Relaxed structures from a DFT study of the aqueous equilibrium [Ce(C2H3O2)2(H2O)6]⁺ + C2H3O2⁻ ⇌ [Ce(C2H3O2)3(H2O)4] + 2 H2O; ligand, in any protonation state: acetate

They can include metastable forms and fragments. Learned potentials proposed many of the starting structures.

A dissolved species (6 C, 1 Ce, 15 H and 9 O atoms, doublet), relaxed in B3LYP-D4 in a continuum of water:
31
pbc="F F F"
Ce 0.361 0.216 -0.278
O -1.429 2.061 -0.485
C -1.865 1.891 0.696
C -3.06 2.673 1.18
O -1.32 1.035 1.463
H -2.989 2.866 2.26
H -3.169 3.615 0.626
H -3.961 2.061 1.004
O 0.452 -1.727 1.406
C 1.309 -1.161 2.153
C 1.739 -1.818 3.441
O 1.781 -0.024 1.836
H 2.77 -1.54 3.697
H 1.078 -1.452 4.245
H 1.635 -2.909 3.382
O -1.708 -1.144 -0.955
C -1.049 -1.968 -1.663
C -1.75 -3.131 -2.317
O 0.209 -1.835 -1.795
H -1.674 -3.999 -1.639
H -2.814 -2.913 -2.478
H -1.262 -3.4 -3.264
O 0.409 1.147 -2.738
O 2.821 -0.165 -1.115
O 1.551 2.529 0.128
H 3.108 0.378 -1.867
H 2.519 2.515 0.077
H 1.176 0.886 -3.272
H 3.498 -0.033 -0.433
H 0.359 2.112 -2.82
H 1.276 3.236 -0.476

A dissolved species (6 C, 1 Ce, 19 H and 11 O atoms, doublet), relaxed in B3LYP-D4 in a continuum of water:
37
pbc="F F F"
Ce 0.157 -0.017 0.215
O 1.519 0.644 2.284
C 1.828 1.81 1.874
C 2.754 2.667 2.701
O 1.389 2.235 0.764
H 3.791 2.399 2.44
H 2.616 2.472 3.774
H 2.609 3.733 2.481
O -0.099 1.376 -1.804
C 0.647 1.862 -2.716
C -0.001 2.827 -3.687
O 1.869 1.578 -2.842
H -0.845 2.327 -4.188
H 0.712 3.189 -4.439
H -0.414 3.681 -3.128
O -1.209 -1.81 1.357
C -2.055 -2.642 0.9
C -2.588 -3.701 1.839
O -2.441 -2.64 -0.307
H -3.59 -4.034 1.535
H -2.6 -3.342 2.877
H -1.911 -4.571 1.788
O 1.551 -2.167 0.963
O -1.431 1.416 1.757
O 2.471 -0.108 -0.914
O -0.176 -1.838 -1.647
O -2.389 0.128 -0.644
H -2.345 1.134 1.598
H 0.837 -2.716 1.329
H 2.336 0.511 -1.696
H -1.032 -2.224 -1.337
H -2.29 0.428 -1.561
H 1.905 -2.679 0.219
H -2.591 -0.833 -0.696
H -0.372 -1.433 -2.505
H -1.289 1.313 2.711
H 2.681 -0.974 -1.295

A dissolved species (6 C, 1 Ce, 17 H and 10 O atoms, doublet), relaxed in B3LYP-D4 in a continuum of water:
34
pbc="F F F"
Ce -0.414 -0.485 0.102
O 1.672 -1.798 0.892
C 2.053 -0.889 1.694
C 3.281 -1.106 2.542
O 1.386 0.186 1.809
H 2.974 -1.647 3.453
H 4.017 -1.727 2.013
H 3.729 -0.15 2.845
O -2.446 0.731 1.17
C -1.967 1.887 0.959
C -2.775 3.114 1.3
O -0.821 2.017 0.424
H -3.33 3.417 0.396
H -2.119 3.947 1.587
H -3.502 2.903 2.095
O 0.357 1.365 -3.172
C 1.357 1.148 -2.437
C 2.712 1.69 -2.841
O 1.299 0.499 -1.341
H 2.7 2.1 -3.859
H 2.998 2.486 -2.134
H 3.472 0.898 -2.763
O -1.749 0.263 -2.011
O -2.569 -2.045 -0.29
O 0.032 -2.381 -1.673
O -1.015 -1.738 2.361
H -2.059 -0.489 -2.538
H -1.012 0.687 -2.544
H -3.374 -1.578 -0.018
H -2.548 -2.842 0.263
H 0.843 -2.885 -1.499
H -0.675 -3.044 -1.723
H -0.553 -2.585 2.471
H -1.956 -1.949 2.465

A dissolved species (6 C, 1 Ce, 13 H and 8 O atoms, doublet), relaxed in B3LYP-D4 in a continuum of water:
28
pbc="F F F"
Ce 0.185 0.288 -0.103
O -2.068 1.47 -0.173
C -2.649 0.612 0.564
C -4.094 0.798 0.946
O -1.999 -0.388 1.007
H -4.124 1.349 1.901
H -4.628 1.39 0.191
H -4.587 -0.172 1.099
O 0.03 -1.822 -1.499
C 0.193 -1.229 -2.614
C 0.198 -2.023 -3.893
O 0.382 0.028 -2.642
H 1.223 -2.395 -4.058
H -0.469 -2.893 -3.816
H -0.082 -1.395 -4.749
O 1.191 0.814 2.154
C 1.349 -0.405 2.49
C 1.849 -0.742 3.871
O 1.054 -1.333 1.675
H 2.345 -1.722 3.882
H 0.978 -0.79 4.546
H 2.525 0.039 4.245
O 0.651 2.766 -0.707
O 2.765 0.263 -0.582
H 1.464 2.947 -1.205
H -0.055 3.221 -1.192
H 3.055 0.636 -1.429
H 3.319 0.69 0.09

A dissolved species (6 C, 1 Ce, 15 H and 9 O atoms, doublet), relaxed in B3LYP-D4 in a continuum of water:
31
pbc="F F F"
Ce 0.341 0.327 -0.201
O -1.545 2.063 -0.452
C -2.049 1.806 0.685
C -3.311 2.502 1.13
O -1.512 0.935 1.44
H -3.308 2.654 2.218
H -3.443 3.458 0.607
H -4.165 1.85 0.882
O 0.498 -1.713 1.34
C 1.24 -1.138 2.198
C 1.758 -1.915 3.382
O 1.574 0.077 2.043
H 1.053 -2.705 3.673
H 2.705 -2.397 3.085
H 1.966 -1.249 4.23
O -1.586 -1.092 -1.125
C -0.838 -1.823 -1.848
C -1.427 -2.989 -2.6
O 0.411 -1.597 -1.908
H -1.388 -3.873 -1.941
H -2.479 -2.802 -2.857
H -0.842 -3.212 -3.503
O 0.695 1.539 -2.508
O 2.857 -0.175 -0.785
O 1.49 2.605 0.381
H 3.048 -0.321 -1.725
H 2.231 2.539 1.004
H 0.75 0.917 -3.251
H 3.495 0.497 -0.498
H -0.052 2.12 -2.723
H 1.833 3.111 -0.373

A dissolved species (6 C, 1 Ce, 21 H and 12 O atoms, doublet), relaxed in B3LYP-D4 in a continuum of water:
40
pbc="F F F"
Ce -0.513 -0.511 0.22
O 1.773 0.373 -0.007
C 2.357 1.35 -0.58
C 3.872 1.34 -0.574
O 1.744 2.297 -1.141
H 4.236 1.248 0.461
H 4.227 0.453 -1.124
H 4.288 2.245 -1.035
O -0.539 1.208 2.076
C -1.118 2.335 2.202
C -0.659 3.235 3.328
O -2.025 2.732 1.416
H -0.483 2.648 4.242
H -1.381 4.038 3.524
H 0.303 3.687 3.036
O 0.107 -0.838 -2.213
C 0.157 -1.866 -2.954
C 0.695 -1.718 -4.36
O -0.199 -3.02 -2.559
H 0.675 -0.672 -4.692
H 0.131 -2.353 -5.059
H 1.741 -2.069 -4.365
O -0.851 1.747 -1.012
O -2.282 -2.127 -0.956
O 0.613 -2.859 0.043
O -3.012 0.357 0.52
O -1.891 -1.864 2.027
O 0.91 -1.046 2.468
H 0.098 2.057 -1.087
H -1.267 2.305 -0.325
H -2.631 -2.766 -0.316
H -1.684 -2.643 -1.545
H 0.337 -3.118 -0.872
H 0.234 -3.528 0.634
H -2.827 1.287 0.804
H -3.487 0.428 -0.322
H -2.724 -1.375 2.128
H -1.471 -1.84 2.901
H 0.696 -0.167 2.835
H 1.85 -0.993 2.233

A dissolved species (6 C, 1 Ce, 17 H and 10 O atoms, doublet), relaxed in B3LYP-D4 in a continuum of water:
34
pbc="F F F"
Ce 0.494 -0.26 -0.41
O 1.278 -2.044 1.266
C 1.141 -1.302 2.291
C 1.371 -1.877 3.666
O 0.781 -0.092 2.162
H 0.407 -2.26 4.041
H 1.722 -1.102 4.362
H 2.081 -2.714 3.631
O 1.291 1.82 -1.808
C 0.682 2.64 -1.056
C 0.791 4.124 -1.304
O 0.001 2.219 -0.066
H 1.07 4.334 -2.344
H -0.15 4.631 -1.047
H 1.579 4.523 -0.644
O -3.26 -0.204 -1.229
C -2.983 -0.305 -0.004
C -4.104 -0.384 1.012
O -1.792 -0.349 0.448
H -5.091 -0.317 0.537
H -3.989 0.43 1.745
H -4.024 -1.333 1.566
O -0.308 -2.664 -1.189
O 2.097 -1.218 -2.259
O -0.976 -0.108 -2.546
O 3.018 0.408 0.166
H -1.895 -0.105 -2.139
H -1.074 -2.624 -1.784
H 3.041 -1.126 -2.056
H 3.212 1.211 -0.344
H 3.094 0.676 1.095
H -0.594 -3.22 -0.448
H 1.949 -2.172 -2.357
H -0.861 0.763 -2.956

A dissolved species (6 C, 1 Ce, 19 H and 11 O atoms, doublet), relaxed in B3LYP-D4 in a continuum of water:
37
pbc="F F F"
Ce -0.398 0.166 0.298
O -0.476 0.184 2.826
C -0.674 1.118 3.662
C -0.667 0.784 5.137
O -0.902 2.317 3.312
H -1.714 0.725 5.482
H -0.175 1.582 5.711
H -0.18 -0.181 5.33
O 0.023 -1.93 -0.929
C 1.06 -2.414 -1.495
C 0.851 -3.194 -2.775
O 2.229 -2.245 -1.058
H 1.728 -3.805 -3.024
H -0.048 -3.823 -2.705
H 0.685 -2.468 -3.59
O 0.802 1.027 -1.645
C 0.733 0.797 -2.9
C 2.032 0.802 -3.676
O -0.346 0.542 -3.498
H 2.556 -0.145 -3.463
H 1.857 0.871 -4.757
H 2.682 1.622 -3.339
O 1.976 -0.57 0.971
O 0.711 2.411 1.079
O -2.354 1.771 1.026
O -2.173 0.312 -1.595
O -2.252 -1.504 1.095
H -2.51 2.519 0.43
H 0.174 2.592 1.889
H -2.128 -2.409 0.765
H -2.698 -0.494 -1.709
H 2.63 0.144 0.928
H 2.205 -1.208 0.229
H -1.968 2.158 1.848
H -1.577 0.373 -2.4
H 0.54 3.153 0.479
H -2.233 -1.583 2.063

A dissolved species with 12 outer waters (6 C, 1 Ce, 41 H and 22 O atoms, doublet), relaxed in B3LYP-D4 in a continuum of water:
70
pbc="F F F"
Ce -0.475 -0.104 0.74
O 0.949 -1.69 2.377
C 0.356 -1.232 3.412
C 0.738 -1.759 4.77
O -0.529 -0.339 3.289
H 0.734 -2.859 4.756
H 0.062 -1.387 5.55
H 1.767 -1.438 4.994
O -0.622 2.156 -0.439
C -0.619 2.912 0.585
C -0.622 4.406 0.404
O -0.578 2.399 1.742
H -1.216 4.69 -0.475
H -0.993 4.913 1.304
H 0.418 4.726 0.226
O -4.095 0.3 -0.789
C -3.762 0.939 0.263
C -4.409 2.274 0.539
O -2.875 0.52 1.06
H -5.388 2.361 0.05
H -3.745 3.052 0.124
H -4.497 2.452 1.619
O -1.766 -2.291 1.059
O 1.07 -1.338 -0.913
O -1.654 -0.603 -1.566
O 1.969 0.821 0.949
H -2.599 -0.393 -1.369
H -2.58 -2.444 0.52
H 1.979 -1.544 -0.586
H 2.266 1.386 0.185
H 2.037 1.38 1.758
H -1.197 -3.088 0.989
H 0.664 -2.151 -1.292
H -1.385 0.097 -2.201
O 0.281 -4.149 1.244
H 0.783 -4.219 0.418
H 0.646 -3.352 1.687
O 4.997 0.285 -1.608
H 4.614 -0.365 -0.981
H 4.638 0.03 -2.489
O 1.364 0.513 -2.953
H 0.489 0.879 -3.191
H 1.193 -0.163 -2.255
O 3.555 -1.288 0.213
H 3.671 -1.935 0.946
H 3.102 -0.521 0.636
O -3.941 1.79 -3.117
H -4.109 1.253 -2.307
H -4.359 1.294 -3.838
O -4.125 -2.462 -0.335
H -4.192 -1.501 -0.54
H -4.043 -2.894 -1.199
O 3.771 -0.189 -4.077
H 3.724 -1.11 -4.375
H 2.853 0.036 -3.796
O 2.876 2.107 -1.243
H 3.714 1.596 -1.333
H 2.285 1.67 -1.9
O -1.162 1.753 -3.055
H -1.011 2.121 -2.153
H -2.137 1.803 -3.192
O -0.662 -3.113 -2.094
H -1.033 -3.746 -1.461
H -1.184 -2.287 -1.961
O 1.72 2.38 3.211
H 2.191 3.227 3.208
H 0.843 2.571 2.808
O 3.428 -2.85 2.504
H 2.512 -2.481 2.556
H 3.307 -3.804 2.392

A dissolved species with 12 outer waters (6 C, 1 Ce, 41 H and 22 O atoms, doublet), relaxed in B3LYP-D4 in a continuum of water:
70
pbc="F F F"
Ce -0.515 0.354 -0.008
O 0.2 -1.584 1.589
C 0.095 -0.916 2.678
C 0.549 -1.542 3.967
O -0.351 0.26 2.641
H 0.225 -2.591 4.018
H 0.182 -0.98 4.835
H 1.652 -1.535 3.976
O 0.254 2.723 -1.094
C -0.343 3.379 -0.188
C -0.112 4.858 -0.039
O -1.104 2.774 0.633
H 0.205 5.308 -0.989
H -1.009 5.359 0.349
H 0.698 4.996 0.698
O -4.389 0.386 -0.568
C -4.001 0.185 0.622
C -5.038 0.048 1.715
O -2.779 0.12 0.957
H -5.999 -0.301 1.314
H -5.194 1.044 2.163
H -4.685 -0.625 2.509
O -1.457 -1.897 -1.055
O 1.318 -0.398 -1.686
O -2.117 1.049 -1.856
O 1.878 1.068 0.902
H -3.014 0.805 -1.506
H -2.345 -1.86 -1.492
H 2.281 -0.478 -1.473
H 2.367 1.505 0.167
H 1.858 1.751 1.62
H -1.527 -2.602 -0.366
H 1.087 -1.241 -2.142
H -1.989 0.569 -2.707
O 0.481 -2.816 -2.672
H -0.34 -2.591 -2.162
H 0.213 -2.96 -3.591
O -1.393 -3.708 1.005
H -0.746 -3.069 1.382
H -0.873 -4.495 0.787
O 0.818 1.459 -3.664
H 0.481 2.177 -3.101
H 1.112 0.795 -2.996
O 3.946 -0.922 -1.186
H 4.056 -0.847 -0.201
H 4.678 -0.431 -1.587
O -3.942 -1.814 -2.189
H -4.237 -1.025 -1.682
H -3.894 -1.514 -3.11
O 3.797 -0.841 1.517
H 3.066 -0.186 1.426
H 3.346 -1.718 1.552
O -0.801 2.885 3.362
H -0.716 1.91 3.402
H -1.021 3.027 2.413
O -1.392 -0.103 -4.244
H -0.58 0.456 -4.162
H -1.087 -1.004 -4.056
O 1.89 3.04 2.787
H 0.951 3.07 3.098
H 2.41 2.808 3.571
O 2.873 -3.518 -1.376
H 2.032 -3.36 -1.854
H 3.346 -2.661 -1.431
O 2.389 -3.249 1.366
H 2.508 -3.405 0.399
H 1.549 -2.742 1.441
O 2.97 2.562 -1.175
H 3.211 2.03 -1.949
H 2.016 2.77 -1.303

A dissolved species with 12 outer waters (6 C, 1 Ce, 43 H and 23 O atoms, doublet), relaxed in B3LYP-D4 in a continuum of water:
73
pbc="F F F"
Ce -0.055 0.92 -0.339
O 1.408 1.555 1.716
C 1.448 2.819 1.484
C 2.268 3.694 2.395
O 0.825 3.297 0.504
H 3.334 3.473 2.224
H 2.048 3.453 3.445
H 2.084 4.758 2.2
O -0.209 2.52 -2.177
C 0.556 3.204 -2.926
C 0.271 4.683 -3.059
O 1.549 2.705 -3.532
H -0.813 4.868 -3.081
H 0.751 5.109 -3.949
H 0.676 5.186 -2.165
O -1.193 -1.133 0.717
C -2.362 -1.622 0.686
C -2.851 -2.407 1.88
O -3.142 -1.474 -0.308
H -2.175 -3.255 2.061
H -3.873 -2.774 1.727
H -2.815 -1.767 2.775
O 1.76 -1.509 0.088
O -1.712 1.838 1.397
O 2.319 1.244 -1.283
O 0.265 -1 -2.098
O -2.364 0.825 -1.464
H -2.677 1.778 1.21
H 1.476 -2.211 0.692
H 2.305 1.607 -2.192
H -0.541 -1.529 -2.307
H -2.27 0.717 -2.442
H 1.304 -1.673 -0.765
H -2.714 -0.044 -1.136
H 0.554 -0.616 -2.962
H -1.53 1.44 2.278
H 3.091 0.649 -1.18
O -4.252 1.912 0.328
H -4.812 1.106 0.42
H -3.728 1.73 -0.479
O -2.061 0.165 -4.145
H -1.104 0.26 -4.342
H -2.147 -0.764 -3.849
O -0.465 0.836 3.694
H 0.294 1.129 3.146
H -0.395 -0.142 3.652
O 0.07 -1.874 3.063
H 1.054 -1.761 3.09
H -0.244 -1.574 2.179
O 0.354 -4.506 2.241
H -0.204 -4.601 1.455
H 0.16 -3.597 2.579
O 2.781 -1.858 3.355
H 2.998 -2.614 2.766
H 3.225 -1.069 2.958
O 3.043 -4.146 1.748
H 3.162 -3.896 0.82
H 2.077 -4.342 1.836
O -5.61 -0.535 0.442
H -6.257 -0.635 -0.273
H -4.8 -1.001 0.124
O 3.862 0.421 2.259
H 4.154 0.135 1.369
H 2.995 0.861 2.098
O 0.757 0.282 -4.433
H 1.134 1.156 -4.152
H 1.286 -0.019 -5.186
O -2.088 -2.281 -2.72
H -2.555 -2.114 -1.87
H -2.158 -3.233 -2.889
O 4.208 -0.544 -0.374
H 3.409 -1.106 -0.209
H 4.859 -1.11 -0.815

A dissolved species with 12 outer waters (6 C, 1 Ce, 43 H and 23 O atoms, doublet), relaxed in B3LYP-D4 in a continuum of water:
73
pbc="F F F"
Ce -0.508 0.303 0.242
O 1.149 0.94 2.156
C 1.606 1.984 1.597
C 2.652 2.816 2.285
O 1.147 2.336 0.467
H 3.243 2.208 2.983
H 2.132 3.6 2.862
H 3.304 3.311 1.552
O -0.27 1.498 -1.978
C 0.71 1.74 -2.762
C 0.689 3.053 -3.508
O 1.663 0.933 -2.937
H -0.266 3.159 -4.044
H 1.525 3.133 -4.214
H 0.745 3.875 -2.777
O -2.203 -1.133 1.533
C -3.336 -1.653 1.242
C -3.795 -2.812 2.098
O -4.051 -1.251 0.289
H -4.819 -3.119 1.854
H -3.726 -2.538 3.162
H -3.111 -3.662 1.937
O 0.323 -2.049 1.327
O -1.604 1.934 2.017
O 1.75 -0.517 -0.695
O -1.27 -1.527 -1.387
O -2.904 1.041 -0.44
H -2.522 2.002 1.71
H -0.575 -2.34 1.563
H 1.818 -0.06 -1.575
H -2.224 -1.473 -1.552
H -3.013 1.214 -1.398
H 0.648 -2.634 0.603
H -3.421 0.211 -0.245
H -0.826 -1.475 -2.273
H -1.641 1.374 2.837
H 1.697 -1.489 -0.874
O 0.841 4.98 0.016
H 1.024 4.009 0.084
H 0.329 5.081 -0.801
O 0.894 -3.931 -3.332
H 0.123 -4.516 -3.388
H 0.559 -3.037 -3.583
O 2.15 -1.269 3.253
H 1.927 -0.341 2.995
H 1.547 -1.768 2.657
O -1.805 -0.061 -5.237
H -2.526 -0.636 -5.535
H -2.21 0.529 -4.555
O 4.221 -3.513 -0.036
H 4.199 -2.618 0.391
H 4.386 -4.134 0.689
O 0.073 -1.348 -3.736
H -0.579 -0.919 -4.346
H 0.732 -0.656 -3.524
O 3.942 -0.975 0.996
H 3.479 -1.109 1.848
H 3.225 -0.687 0.387
O 0.38 -0.934 5.37
H 1.059 -1.146 4.685
H 0.177 -1.781 5.794
O 1.584 -3.235 -0.77
H 1.354 -3.581 -1.666
H 2.518 -3.487 -0.577
O -2.67 1.577 -3.182
H -2.955 2.463 -3.452
H -1.766 1.693 -2.792
O -0.82 4.645 2.309
H -0.279 4.829 1.512
H -1.057 3.697 2.23
O -1.806 0.069 3.97
H -1.942 -0.545 3.213
H -1.024 -0.282 4.457
